First-principles data

According to TASK, a W vacancy near the interface of amorphous HfO2 on monolayer WSe2 (3.2 Å into the monolayer WSe2 from interface 1, at a site bonded to 6 Se) (remark: one site in one model; one charge is only metastable; the carrier is trapped on other atoms nearby; the defect moves or rebonds away from this site; the same calculation in HSE06 missed its lab check) has a Fermi level at the 0/-1 charge-state crossover, relative to the monolayer WSe2 VBM of -0.21 eV.